At the r²SCAN level, a neutral missing Ba atom in intermetallic BaCuSn (space group P-6m2) (24-atom cell, from the pure elements) shows a formation energy of 3.70 eV.
At the r²SCAN level, the (10-10) surface of tantalum niobium carbide Ta$_{2}$NbC$_{3}$ (space group P-3m1) (10.9 Å film) shows a density of states within about 0.2 eV of the Fermi level of 0.356 states/eV per atom.